Calculated properties

formula	space group	system	functional	remark	electron affinity (EA) [eV]
Cu2HfS3	C2/m	(110) surface, 3.6 Å film	DFT-r2SCAN	-	4.19
monoclinic H2 Li1 N1	C2/c	nanosheet, 2 monolayers	r²SCAN+D3(BJ)	-	1.22
monoclinic Al1 As1 Ge1 Sr2(100) surface	P21/m	thickness t = 14.6 Å	DFT-HSE06	-	2.82
orthorhombic Cd1 Te3 Zn2(100) surface	Cmc21	thickness t = 6.6 Å	HISS	-	3.16
rhombohedral Bi1 Sb1 Se2 Te1	R3m	nanosheet, 2 monolayers	r²SCAN+D4	-	4.70
rhombohedral S2 Zr1	R-3m	nanosheet, 2 monolayers	DFT (LDA)	-	5.69
tetragonal Hg1 Se2 Zn1(110) surface	I-42d	thickness t = 4.2 Å	HLE16	-	4.78
H2Cd2O3	-	neutral O vacancy (6-fold site) in a sheet, 28-atom cell	DFT-PBEsol	-	1.72
tetragonal Ga2 Ge1 Te1(110) surface	I-42d	thickness t = 16.8 Å	HISS	-	3.81
orthorhombic In1 Sb1 Se3(100) surface	Pnma	thickness t = 5.0 Å	DFT-r2SCAN	-	4.71
orthorhombic Cd1 Hg4 Te5(100) surface	Imm2	thickness t = 9.2 Å	DFT-PBEsol	-	4.20
AgBSe2	-	(110) film, about 8 Å thick (on the ordered crystal's own axes), with S for the outermost Se	sX-LDA	-	3.73
Hf2 S6 Sn1	-	neutral S-site vacancy in a sheet, 36-atom host supercell	HISS	doubtful	5.28
monoclinic Ac1 H1 O2(100) surface	P21/m	thickness t = 13.0 Å	DFT-r2SCAN	-	1.16
rhombohedral I2 K1 Tl1(11-20) surface	R-3m	thickness t = 4.9 Å	DFT-r2SCAN	-	1.70
tetragonal Hg1 S3 Sn2(100) surface	I4/mmm	thickness t = 7.9 Å	DFT-HSE06	-	3.33